Computed values

- Ca4Al6O13 (I-43m), -3% biaxial strain in the (001) plane: PET-MAD-S 1.6 (machine-learned potential) strain energy 11.17 meV per atom, half-trace of the in-plane stress tensor (compression negative) -4.075 GPa